ZnSc₂HfO₆ in R3̄ was studied in TM, where its calculated electronic band gap equals 4.24 eV.
Sc₂Mg in Cmcm was studied in r2SCAN+SOC, where its density of electronic states g(E) within roughly 0.2 eV on either side of the Fermi level equals 1.313 states/eV per atom.
SiGeO₄ in P222₁ (2/2 SL) was studied in r2SCAN, where its volumetric mass density equals 2.970 g/cc, its mean nearest-neighbor separation equals 1.661 Å, its a-axis lattice constant equals 4.970 Å, its cell length b equals 7.521 Å, its lattice parameter c equals 4.927 Å and its average distance d_avg from Si to the 4 nearest atoms equals 1.622 Å.
YAg2In in Fm-3m was studied in PBEsol+SOC, where its density of electronic states g(E) within roughly 0.4 eV on either side of the Fermi level equals 0.361 states/eV per atom.